Simulation summary

Compound & Case & Method & Remark & Lower limit of log10 of the uptake rate on Ru(0001) over that on SiO2 (150 °C) & Lower limit of log10 of the uptake rate on Ru(0001) over that on SiO2 (250 °C) & Lower limit of log10 of the uptake rate on Ru(0001) over that on SiO2 (350 °C) & Upper limit of log10 of the uptake rate on Ru(0001) over that on SiO2 (150 °C) & Upper limit of log10 of the uptake rate on Ru(0001) over that on SiO2 (250 °C) & Upper limit of log10 of the uptake rate on Ru(0001) over that on SiO2 (350 °C) \\
\hline
bare Ru(0001) versus amorphous SiO2 with 4.1 OH per nm² & initial uptake of RuO4 after the inhibitor hexafluoroacetylacetone (enol) (100 Pa; a full layer wherever it stays), precursor at 10 Pa & transition-state theory on rev-vdW-DF2//r2SCAN+rVV10 (no better than guessing on published processes) & this method missed its lab check on sticking probabilities; first steps on ideal surfaces, not a film's selectivity; one patch of a glass that a learned potential made; the limits are for a further step that takes 1 s or no time; the slab has a lower form; this approach missed its lab check on selectivity; uptake on Ru(0001) is rough & 2.7 & 2.4 & 2.1 & 15.2 & 14.8 & 14.4 \\